Calculated properties

TlSc₂Se [R3m, no. 160] by rSCAN => calculated band gap 0.00 eV
W₂Hf₂N₃ [Imm2, no. 44], -3% biaxial strain in the (010) plane by LAK => density of states within about 0.2 eV of the Fermi level 0.424 states/eV per atom